Li$_{3}$YSb$_{2}$ (lithium yttrium antimonide) (P$\bar{3}$m1), NM calculation / DFT (PBE) / density 4.59 g/cm³ / cohesive energy 3.24 eV/atom / states at Fermi level 0.05 per eV per atom
K$_{2}$Cr$_{4}$O$_{13}$ (potassium chromium oxide) (C2), gap: HSE06, wavelength: 589, thickness: 500 / r²SCAN with independent particles and HSE06's gap, where absorption reaches 1 per μm / photon energy at which absorption reaches 1 per μm 3.64 eV
C1 F2 Tb2 (P$\bar{3}$m1) / DFT (r2SCAN) / volume 14.9 Å³/atom
HgCl (mercury chloride) (Pna2$_{1}$) / r²SCAN+rVV10 / density 7.53 g/cm³ / energy above competing phases 34 meV/atom / cohesive energy 1.73 eV/atom; vs experimental value: Hg2Cl2 (I4/mmm): cohesive energy = 631.21 kJ/mol (298 K); Hg2Cl2 (tetragonal, I4/mmm): density = 7.16 g/cm³ (298 K)
Ni3Ta2S8 (C2/m) / DFT (PBE) / energy of formation -0.74 eV/atom
Zr2FeOs3 (R-3m) / DFT (PBE) / largest atomic moment 1.88 μB / magnetisation 0.18 T / size of the spin polarisation at Fermi level 31 % / lead of parallel spins over the best other order 6 meV per magnetic atom
LiZnFe$_{2}$O$_{4}$ (lithium zinc iron oxide) (I$\bar{4}$m2) / DFT (r2SCAN) / net moment 0.00 μB/atom
Rb2 S6 Sb2 Ti1 (P$\bar{1}$) / DD-r²SCANH with spin-orbit coupling / calculated band gap 1.42 eV
F2 La2 Ni1 O3 (Cccm) / r²SCAN+U / density 6.60 g/cm³ / energy above competing phases 108 meV/atom
1T'-TaTe$_{2}$ (C2/m) / DFT (r2SCAN) / net moment 0.00 μB/atom
α-SnSe (Pnma) / DFT (r2SCAN) / net moment 0.00 μB/atom
Sb2O5 (C2/c) / DD-r²SCANH with spin-orbit coupling / excess of the least direct gap over the band gap by DD-r2SCANH 0.03 eV